{"formula": "clean Cu(100) surface", "case": "surface Cu atom (bonded to 8 Cu, and to C of the adsorbate; 0.1 Å above the adsorbate-free surface's top heavy atom; one of 2 alike) beside reacted InMe3 (split into CH3In (on Cu) and 2 × CH3 (on Cu)), adsorbed at an areal density of 0.99/nm²", "xc": "r2SCAN+rVV10", "remark": "other products may be lower", "smallest bonded Cu–Cu distance [Å]": 2.43, "length of the longest copper–copper bond [Å]": 2.57, "Cu–C bond length to the adsorbate [Å]": 2.18}